DFT results

SrPt₂Ga₂ (space group I4/mmm, No. 139); DFT (r2SCAN); computed band-gap energy 0.0 eV